{"formula": "GaYN2", "sg": "P3m1", "xc": "PET-OMAD-S (machine-learned potential)", "remark": "without LO-TO splitting", "highest optical phonon frequency at Γ [1/cm]": 685}